Computed values

r2SCAN meta-GGA run on rhombohedral TlAgO₂ (R3̄m) finished: Im ε_inter at ħω = 0.5 eV = 0.28, Im ε_inter at ħω = 0.75 eV = 0.45, Im ε_inter at ħω = 1 eV = 0.46, Im ε_inter at ħω = 1.25 eV = 0.37, Im ε_inter at ħω = 1.5 eV = 0.33, Im ε_inter at ħω = 2 eV = 0.99
r2SCAN meta-GGA run on monoclinic Au₄Zn₅Al (C2/m) finished: Im ε_inter at ħω = 3 eV = 9.3, Im ε_inter at ħω = 5 eV = 3.2
r2SCAN meta-GGA run on orthorhombic TmNiGe₂ (Cmcm) finished: Im ε_inter at ħω = 0.5 eV = 43, Im ε_inter at ħω = 0.75 eV = 39, Im ε_inter at ħω = 1 eV = 27, Im ε_inter at ħω = 1.25 eV = 21, Im ε_inter at ħω = 1.5 eV = 18, Im ε_inter at ħω = 2 eV = 16
r2SCAN meta-GGA run on monoclinic CaAg₈Zn₂ (C2/m) finished: Im ε_inter at ħω = 3 eV = 4.1, Im ε_inter at ħω = 5 eV = 3.4
r2SCAN meta-GGA run on NbMo5 (Cmmm) finished: Im ε_inter at ħω = 0.5 eV = 40, Im ε_inter at ħω = 0.75 eV = 22, Im ε_inter at ħω = 1 eV = 26, Im ε_inter at ħω = 1.25 eV = 31, Im ε_inter at ħω = 1.5 eV = 34, Im ε_inter at ħω = 2 eV = 29
r2SCAN meta-GGA run on orthorhombic Pd₂PtAs (Cmcm) finished: Im ε_inter at ħω = 3 eV = 12, Im ε_inter at ħω = 5 eV = 8.0
r2SCAN meta-GGA run on monoclinic Ca₃Au (P2₁/m) finished: Im ε_inter at ħω = 3 eV = 2.2, Im ε_inter at ħω = 5 eV = 3.6
r2SCAN meta-GGA run on tetragonal PdCu₆Au (P4/mmm) finished: Im ε_inter at ħω = 3 eV = 8.6, Im ε_inter at ħω = 5 eV = 5.4